Calculated properties

With r2SCAN meta-GGA, we obtain for S1 Se2 Si12 Ti9 in I-4m2, no. 119 a density of 4.42 g/cm³, an energy above competing phases of 25 meV/atom, a cohesive energy of 5.18 eV/atom and a states at Fermi level of 0.30 per eV per atom.
Calculations on intermetallic SrCa3Ni13 in R3m, no. 160 with r2SCAN meta-GGA yield a density of 6.42 g/cm³, an energy above competing phases of 66 meV/atom, a cohesive energy of 4.06 eV/atom and a states at Fermi level of 0.73 per eV per atom.
With r2SCAN meta-GGA, we obtain for the calcium tungsten oxide Ca9W2O9 in I4/mmm, no. 139 a density of 5.15 g/cm³, an energy above competing phases of 124 meV/atom, a cohesive energy of 5.79 eV/atom and a states at Fermi level of 0.10 per eV per atom.
With r2SCAN meta-GGA, we obtain for intermetallic Ti6NiPd in Pm-3, no. 200 a density of 6.05 g/cm³, an energy above competing phases of 18 meV/atom, a cohesive energy of 4.87 eV/atom and a states at Fermi level of 0.90 per eV per atom.
With r2SCAN meta-GGA, we obtain for S1 Sc1 Si1 Y1 in Cmcm, no. 63 a density of 4.10 g/cm³, an energy above competing phases of -3 meV/atom, a cohesive energy of 5.54 eV/atom and a states at Fermi level of 0.43 per eV per atom.
With r2SCAN meta-GGA, we obtain for the cerium platinum oxide Ce4PtO9 in Fmmm, no. 69 a density of 7.99 g/cm³, an energy above competing phases of 23 meV/atom and a cohesive energy of 6.60 eV/atom.
Calculations on intermetallic SrLaNiSn in Pnma, no. 62 with r2SCAN meta-GGA yield a density of 5.93 g/cm³, an energy above competing phases of 183 meV/atom, a cohesive energy of 3.87 eV/atom and a states at Fermi level of 0.74 per eV per atom.
With HSE06 hybrid DFT, we obtain for the thorium rhodium germanide ThRh2Ge2 in I4/mmm, no. 139 a density of 10.82 g/cm³ and an energy above competing phases of 14 meV/atom.
Calculations on As7 I3 in P-3, no. 147 with r2SCAN+rVV10 yield a density of 4.71 g/cm³, an energy above competing phases of 19 meV/atom and a cohesive energy of 2.64 eV/atom.
With r2SCAN meta-GGA, we obtain for Al2 Ge2 Mg1 N4 in P-3m1, no. 164 a density of 4.12 g/cm³, an energy above competing phases of 304 meV/atom and a cohesive energy of 4.73 eV/atom.
Calculations on Nd11 S8 Se8 in P-4, no. 81 with r2SCAN meta-GGA yield a density of 6.07 g/cm³, an energy above competing phases of 30 meV/atom and a states at Fermi level of 0.30 per eV per atom.
Calculations on the palladium selenide Pd7Se6 in Pm-3m, no. 221 with r2SCAN meta-GGA yield a density of 8.21 g/cm³, an energy above competing phases of 6 meV/atom, a cohesive energy of 3.74 eV/atom and a states at Fermi level of 0.42 per eV per atom.